Task: estimate the r²SCAN+rVV10 result for Li₂SnSiS₄ in I-42m, tetragonal.
Answer: formation energy -1.0 eV per atom

Q: What does GGA-PBE give for PrRh2Si2 in I4/mmm?
A: The formation energy is -1.1 eV per atom.

Q: What does GGA-PBE give for NaNbB4 in Immm?
A: The formation energy is -0.3 eV per atom.

Task: estimate the rev-vdW-DF2 result for AlOBr in Pmmn.
Answer: formation energy -2.2 eV per atom

Task: estimate the r²SCAN+rVV10 result for NaHgAs in P6₃/mmc, hexagonal.
Answer: formation energy -0.3 eV per atom

Q: What does r²SCAN give for Ti2TaCo6Ge3 in Immm?
A: The formation energy is -0.4 eV per atom.

Task: estimate the r²SCAN result for LiMo₃Te₃ in P6₃/m, hexagonal.
Answer: formation energy -0.4 eV per atom

Q: What does r²SCAN give for IrB (iridium monoboride) in I4₁md, tetragonal?
A: The formation energy is -0.2 eV per atom.

Task: estimate the GGA-PBE result for Ta2WOs3Si3 in Ima2.
Answer: formation energy -0.4 eV per atom

Task: estimate the r²SCAN+rVV10 result for CdV₂O₆ (cadmium metavanadate) in Pm, monoclinic.
Answer: formation energy -2.3 eV per atom

Task: estimate the PBE+U result for Cr₂VWO₈ in C2/m, monoclinic.
Answer: formation energy -2.3 eV per atom

Task: estimate the r²SCANh result for Ra₂TiPoO₆ in Imm2, orthorhombic.
Answer: formation energy -2.6 eV per atom

Task: estimate the r²SCAN+rVV10 result for KC₈ (potassium graphitide) in Fddd, orthorhombic.
Answer: formation energy 0.0 eV per atom
When it is measured, the formation enthalpy is -32.5 kJ/mol (from graphite and excess metal).

Task: estimate the PBE+U result for Cr4O5(OH)3 in Pm.
Answer: formation energy -1.9 eV per atom

Q: What does r²SCAN+U give for monoclinic bismuth sesquioxide?
A: The formation energy is -1.4 eV per atom.
In the lab, it shows a formation enthalpy of -574 kJ/mol (monoclinic, 298 K).

Task: estimate the r²SCAN result for Sm₂Ir₂Cd in P4/mbm, tetragonal.
Answer: formation energy -0.6 eV per atom

Q: What does r²SCAN give for KPbVO₄ in P-3m1, trigonal?
A: The formation energy is -2.2 eV per atom.

Q: What does r²SCAN0 give for SiO2 in Ama2?
A: The formation energy is -3.1 eV per atom.
Experimentally, SiO2 (crII) has a formation enthalpy of -910.7 kJ/mol (298.15 K).

Q: What does r²SCAN give for Fe5Al4 in I4/mmm (no spin)?
A: The formation energy is 0.3 eV per atom.

Task: estimate the GGA-PBE result for Rb2LiVSe4 in Fddd.
Answer: formation energy -1.1 eV per atom

Q: What does r²SCAN+U give for Cs₃Co₂O₅ in P2₁/m, monoclinic?
A: The formation energy is -1.4 eV per atom.

Q: What does r²SCAN+rVV10 give for Na₂ScInBr₆ in C2/m, monoclinic?
A: The formation energy is -1.6 eV per atom.

Task: estimate the GGA-PBE result for LiLa₄AuO₈ in Cmmm, orthorhombic.
Answer: formation energy -2.7 eV per atom

Task: estimate the r²SCAN result for K₂Mo₃S₁₃ in Cm, monoclinic.
Answer: formation energy -0.7 eV per atom